niobium tungsten boride NbWB (space group Cmcm, orthorhombic), (0 0 1) surface by r2SCAN -> WF 3.82 eV
CsZr22Si16Te4 (space group Cmmm), (001) surface by r2SCAN -> WF 1.17 eV
Hf2Zr2C3Bi2(0001) (space group P-3m1, trigonal) by PBEsol -> WF 4.20 eV
TaNbRe2 (space group Fm-3m), (110) surface by PBEsol -> WF 4.76 eV
strontium iridium arsenide SrIr2As2 (space group I4/mmm, tetragonal), (1 0 5) surface by r2SCAN -> WF 3.28 eV
hafnium germanide HfGe2 (space group Cmcm, orthorhombic), (1 3 1) surface by r2SCAN -> WF 4.40 eV
NiSeS(1 1 0) (space group Imma, orthorhombic), no spin by r2SCAN -> WF 5.00 eV
Zr-Pd-Au compound Zr6Pd2Au (space group I4/mmm, tetragonal), (1 1 0) surface by r2SCAN -> WF 3.76 eV
Nb-Pd-Au compound Nb6PdAu (space group Pm-3, cubic), (1 1 1) surface by r2SCAN -> WF 3.87 eV
La4GeS2(0 2 3) (space group Cmcm, orthorhombic) by r2SCAN -> WF 2.64 eV
magnesium manganese oxide MgMnO4 (space group P-1, triclinic), (0 0 1) surface by r2SCAN -> WF 6.75 eV
hafnium nitride Hf2N (space group P-3m1, trigonal), (01-12) surface by r2SCAN -> WF 3.05 eV
nickel platinum silicide NiPt2Si3 (space group Pnma, orthorhombic), (0 3 1) surface, no spin by r2SCAN -> WF 4.94 eV
ScNi3 (space group R-3m), (01-12) surface by r2SCAN -> WF 4.07 eV
CaRh3Zn2 (space group P6/mmm), (10-10) surface by PBEsol -> WF 3.10 eV
Mo-Ga compound Mo5Ga (space group P-3m1, trigonal), (0001) surface by r2SCAN -> WF 4.58 eV
ZrGe2 (space group Cmcm), (130) surface by r2SCAN -> WF 4.16 eV
Zr4BN(0 1 0) (space group Cmmm, orthorhombic) by r2SCAN -> WF 3.03 eV
eta2-CuAl(0 0 1) (space group C2/m, monoclinic) by r2SCAN -> WF 4.25 eV
hafnium indium aluminum nitride Hf4In2AlN2 (space group P63/mmc, hexagonal), (0001) surface by r2SCAN+rVV10 -> WF 4.06 eV
Pd-In-Sn compound PdInSn (space group F-43m, cubic), (1 1 0) surface by r2SCAN -> WF 4.48 eV
LaCu4Al (space group Cmmm), (201) surface by r2SCAN -> WF 3.51 eV
barium rhodium hydride Ba2RhH6 (space group I4/mmm, tetragonal), (1 0 3) surface by r2SCAN -> WF 3.32 eV
hafnium nickel silicide Hf3Ni4Si4 (space group Immm, orthorhombic), (1 1 0) surface, no spin by r2SCAN -> WF 4.08 eV
B2 RuAl (space group Pm-3m), (310) surface by PBEsol -> WF 4.27 eV
MgSiTe3(0 0 1) (space group P-1, triclinic) by r2SCAN+rVV10 -> WF 5.94 eV
Sc2SiAs(1 0 1) (space group Cmcm, orthorhombic) by r2SCAN -> WF 4.04 eV
ZrTa2C2 (space group R-3m), (0001) surface by r2SCAN -> WF 4.96 eV
titanium molybdenum boride TiMo2B2 (space group P4/mbm, tetragonal), (2 0 1) surface by r2SCAN -> WF 4.40 eV
Sc4ZrN5 (space group I4/mmm), (112) surface by PBEsol -> WF 2.61 eV
Mn-Fe-Au compound Mn2FeAu2 (space group I4/mmm, tetragonal), (0 0 1) surface by r2SCAN -> WF 4.35 eV
cesium rubidium platinum germanide CsRbPtGe2 (space group P-1, triclinic), (0 0 1) surface by r2SCAN+rVV10 -> WF 1.52 eV